Calculated properties

RuWTi$_2$N$_4$ [P-6m2, no. 187]
functional: r²SCAN
density: 9.117 g/cm³
mean distance to the nearest neighbour: 2.086 Å
lattice constant a: 2.885 Å
lattice constant c: 11.04 Å
mean distance from the W site to its 6 nearest neighbours: 2.129 Å

Mg$_4$PbP$_2$Bi$_2$ [P4/mmm, no. 123]
functional: r²SCAN
density: 5.241 g/cm³
mean distance to the nearest neighbour: 2.699 Å
lattice constant a: 4.592 Å
lattice constant c: 11.78 Å
mean distance from the Bi site to its first shell of neighbours: 3.071 Å

Cd4SSe3 [C2/m]
functional: r²SCAN
density: 6.669 g/cm³
mean distance to the nearest neighbour: 2.780 Å
lattice constant a: 13.21 Å
lattice constant b: 3.984 Å
lattice constant c: 6.904 Å
β of the conventional cell: 100.1 °

VTi$_3$Si$_2$N$_2$ [P-3m1, no. 164]
functional: r²SCAN
density: 4.835 g/cm³
mean distance to the nearest neighbour: 2.201 Å
lattice constant a: 2.969 Å
lattice constant c: 25.08 Å
mean distance from the Si site to its 12 nearest neighbours: 2.791 Å

cubic perovskite barium zirconate, initial space group P4/mbm
functional: GGA-PBEsol
density: 6.277 g/cm³
mean distance to the nearest neighbour: 2.264 Å
lattice constant a: 4.182 Å
shortest distance from Zr to another atom: 2.091 Å
experiment: density 6.26 g/cm³ (cubic, theoretical density), a = 4.192 Å (cubic perovskite)

L12 SnNi$_3$ [Pm-3m, no. 221], [001] axis strained uniaxially by +2.4%
functional: r²SCAN
density: 9.655 g/cm³
mean distance to the nearest neighbour: 2.590 Å
shortest distance from Sn to its first shell of neighbours: 2.590 Å
longest distance from Sn to its first shell of neighbours: 2.632 Å
mean transverse strain: -0.793 %

Ga$_4$In$_3$BP$_8$ [P3m1, no. 156]
functional: r²SCAN
density: 4.319 g/cm³
mean distance to the nearest neighbour: 2.339 Å
lattice constant a: 3.886 Å
lattice constant c: 25.92 Å
mean distance from the P site to its first shell of neighbours: 2.402 Å

Cu$_3$Nb$_5$ [P4/mmm, no. 123]
functional: r²SCAN
density: 8.690 g/cm³
mean distance to the nearest neighbour: 2.742 Å
lattice constant a: 2.742 Å
lattice constant c: 16.66 Å
mean distance from the Nb site to its first shell of neighbours: 2.916 Å

CuIF6 [P3m1]
functional: r²SCAN
density: 3.517 g/cm³
mean distance to the nearest neighbour: 1.961 Å
lattice constant a: 5.679 Å
lattice constant c: 15.44 Å

Ta$_2$PdGe$_2$ [C2/m, no. 12]
functional: r²SCAN
density: 12.42 g/cm³
mean distance to the nearest neighbour: 2.525 Å
lattice constant a: 10.92 Å
lattice constant b: 3.605 Å
lattice constant c: 9.732 Å
β of the conventional cell: 121.1 °

bilayer Ruddlesden–Popper Co$_2$La$_3$O$_7$
functional: r²SCAN
density: 7.285 g/cm³
mean distance to the nearest neighbour: 2.099 Å
lattice constant a: 3.812 Å
lattice constant c: 20.29 Å
mean distance from the Co site to its 6 nearest neighbours: 1.958 Å

LiBaYICl5 [P1]
functional: r²SCAN
density: 3.214 g/cm³
mean distance to the nearest neighbour: 2.668 Å
lattice constant a: 6.626 Å
lattice constant b: 6.831 Å
lattice constant c: 6.985 Å
mean distance from the Y site to its 6 nearest neighbours: 2.704 Å

CdCoRhTi [F-43m, no. 216]
functional: GGA-PBEsol
density: 9.448 g/cm³
mean distance to the nearest neighbour: 2.639 Å
lattice constant a: 6.095 Å
mean distance from the Cd site to its 8 nearest neighbours: 2.639 Å

Ru$_5$Ge [Cmmm, no. 65]
functional: GGA-PBEsol
density: 11.79 g/cm³
mean distance to the nearest neighbour: 2.595 Å
lattice constant a: 3.755 Å
lattice constant b: 11.52 Å
lattice constant c: 3.767 Å
mean distance from the Ru site to its 12 nearest neighbours: 2.672 Å

ScAlTe3 [Cmc21]
functional: r²SCAN+D3(BJ)
density: 4.821 g/cm³
mean distance to the nearest neighbour: 2.660 Å
lattice constant a: 4.145 Å
lattice constant b: 21.94 Å
lattice constant c: 6.888 Å
mean distance from the Al site to its 4 nearest neighbours: 2.623 Å

NiRu$_5$W$_2$ [Amm2, no. 38]
functional: r²SCAN
density: 14.14 g/cm³
mean distance to the nearest neighbour: 2.649 Å
lattice constant a: 4.299 Å
lattice constant b: 5.442 Å
lattice constant c: 9.353 Å
mean distance from the Ni site to its 12 nearest neighbours: 2.673 Å